Simulation summary

Crystal & System & Functional & Remark & Result \\
\hline
CHCHO* → C2H2* + O* on Ru(10-15) & - & optB88-vdW//rev-vdW-DF2 & not checked against measurements & reaction energy relative to isolated adsorbed species, without coadsorbate interactions -0.99 eV \\
native oxide of molybdenum, modeled as amorphous MoO3 with 4.1 OH per nm² & reaction O-H* + Mo(NtBu)2(NMe2)2 → O-Mo(NtBu)2(NMe2)* + HNMe2 (Mo(NtBu)2(NMe2)2 = bis(tert-butylimido)bis(dimethylamido)molybdenum), 1.46 nm² periodic slab model & r2SCAN+rVV10 & not checked against measurements; one patch of a glass that a learned potential made & final-state energy with products adsorbed, relative to reactants at infinite separation -2.15 eV; reaction energy between isolated reactants and isolated products -1.34 eV; E_des of the gaseous product 0.81 eV \\
scission of surface-bound Mo(CH2CHCH2)(CO) into surface-bound Mo(CO) and CH2CHCH2 on Mo(111) & - & r2SCAN+rVV10//rev-vdW-DF2 & this method puts whole depositions too far uphill & reaction energy relative to isolated adsorbed species, without coadsorbate interactions 0.40 eV \\
CH3CHCH2* → CH2CHCH2* + H* on Rh(111) precovered with 4.0 CH3C/nm² & periodic surface cell of 1.01 square nanometres & r2SCAN+rVV10//rev-vdW-DF2 & not checked against measurements; the slab's lower magnetic state isn't used & reaction energy relative to isolated adsorbed species, without coadsorbate interactions -0.54 eV \\
OH-terminated SiO2(101) (α-cristobalite, single silanols, 4.9 OH nm⁻²) & etch step (*O)3HfF + HF(g) + H2O(g) → (*O)2HfF2···*OH + H2O(g) (HF adding across the Hf-O back bond, with H2O as the proton's relay; Hf in place of the reacting Si atom), lateral cell size: 1.63 nm² & rev-vdW-DF2//r2SCAN+rVV10 & not checked against measurements & ΔE_rxn with reactants and products at infinite separation -0.88 eV; rxn energy (sep. reactants → sep. products, best site found) -1.25 eV; energy of reaction from infinitely separated reactants to surface-bound products prior to desorption -1.70 eV \\
reaction Ni(cyclo[CCHCHCHCH])(Cp)* → Ni(Cp)* + cyclo[CCHCHCHCH]* on Si-terminated NiSi2(111) & - & optB88-vdW//rev-vdW-DF2 & this method puts whole depositions too far uphill & reaction energy relative to isolated adsorbed species, without coadsorbate interactions -0.65 eV \\
amorphous HfO2 with 6.7 OH per nm² & reaction RuCp2 → Ru(C5H5)* + C5H5* (RuCp2 = bis(cyclopentadienyl)ruthenium), 1.19 nm² cell & optB88-vdW//r2SCAN+rVV10 & not checked against measurements; one patch of a glass that a learned potential made & final-state energy with products adsorbed, relative to reactants at infinite separation 0.85 eV \\
P-doped silica glass (PSG, atomic P/Si = 1/8, Si32P4O74 supercell) & reaction P-O + H2 → P-H + H-O of one molecule with one P-O bond, single site picked for low TS energy, d(P–O) = 1.55 Å, attacked P coordination 4 O, leaving O coordination 1 P + 1 Si, ∠P–O–Si = 147° & r2SCAN on r2SCAN+rVV10 geometries & the same calculation in r2SCAN+rVV10 missed its lab check on reaction energies; the glass is a bond-switching model & ΔEr with respect to the isolated gas molecule and the empty glass host (exothermic if < 0) 0.75 eV \\
MoO(NH3)(OH)* rearrangement to MoO(H2O)(NH2)* over Mo/N-terminated β-Mo2N(001) & - & rev-vdW-DF2 & this method puts whole depositions too far uphill & reaction energy relative to isolated adsorbed species, without coadsorbate interactions 0.44 eV \\
elementary step cyclo-CH(O)CHCHCHCH* → (Cp)* + O* over Ir(211) & - & rev-vdW-DF2 & not checked against measurements & reaction energy relative to isolated adsorbed species, without coadsorbate interactions -0.89 eV \\
Si3H8(ads) → SiH3SiH2(ads) + SiH3(ads) on mixed-terminated (Ni/Si) NiSi(111) & - & RPBE//rev-vdW-DF2 & not checked against measurements & reaction energy relative to isolated adsorbed species, without coadsorbate interactions -1.39 eV \\
clean (111) surface of copper & reaction HfCp(NMe2)3 → C11H22HfN3* + H* (by C-H scission; HfCp(NMe2)3 = (cyclopentadienyl)tris(dimethylamido)hafnium) at a full inhibitor layer of 3-hexyne (bound by hexyne → C6H9* + ½ H2; 2.7 per nm²), less one molecule per cell,, 1.48 nm² periodic slab model & rev-vdW-DF2//r2SCAN+rVV10 & not checked against measurements; the inhibitors move aside, over an unknown barrier & final-state energy with products adsorbed, relative to reactants at infinite separation 0.10 eV \\
Ti(NH2)Cl3(ads) → TiCl3(ads) + NH2(ads) on mixed-terminated (N/Ti) TiN(100) & - & optB88-vdW//rev-vdW-DF2 & this method puts whole depositions too far uphill & reaction energy relative to isolated adsorbed species, without coadsorbate interactions 1.64 eV \\
otherwise H-covered Si(110) & reaction Ge2H6(g) → Ge2H5* + H* (dissociative adsorption) at two bonded surface atoms (bare Si and bare Si), 1.25 nm² cell & HSE06-D3(BJ)//r2SCAN+rVV10 & not checked against measurements; other bonds change too; the product isn't quite the equation's & energy of the product relative to the separated reactants -1.51 eV \\
a-Si3N4 with 4.3 NH2/nm² and 4.3 NH/nm² & reaction N-H* + MoCl5 → N-MoCl4* + HCl at a full inhibitor layer of butylamine (bound by BuNH2 → C4H11N*; 1.7 per nm²), 1.16 nm² periodic slab model & HSE06-D3(BJ)//r2SCAN+rVV10 & not checked against measurements; its edge-sharing tetrahedra may be unusually reactive; its electronic state is in doubt; one patch of a glass that a learned potential made; the separated products may be too high; the slab has a lower form & reaction energy between isolated reactants and isolated products -1.70 eV \\
reaction Ti(N(CH3)2)* + H* → Ti* + HN(CH3)2* on Si-terminated C49-TiSi2(021) (axes a < c < b) & - & rev-vdW-DF2 & this method puts whole depositions too far uphill & reaction energy relative to isolated adsorbed species, without coadsorbate interactions 0.75 eV \\
the reaction CHOH* → COH* + H* on Al-terminated θ-CuAl2(001) & - & r2SCAN+rVV10//rev-vdW-DF2 & not checked against measurements & reaction energy relative to isolated adsorbed species, without coadsorbate interactions 1.33 eV \\